First-principles data

According to TASK, an O vacancy near the interface of nitrided SiO2 on 4H-SiC(11-20) (0.6 Å into the amorphous SiO2 from interface 1, at a site bonded to 2 Si) (remark: one site in one model; the same calculation in HSE06 missed its lab check) has an effective correlation energy U (charge +1) of -0.16 eV and an effective correlation energy U (charge 0) of 5.05 eV.